Simulation summary

Crystal; Space group; Method; V(300 K) from an ML potential including phonons [Å^3/atom]
cobalt vanadium oxide (Co₁₇VO₂₄); No. 164; a learned potential, at 300 K with vibrations, on a structure that the potential relaxed and DFT didn't; 9.47
LuZrCo2Si6; Amm2; a learned potential, at 300 K with vibrations, on a structure that the potential relaxed and DFT didn't; 15.31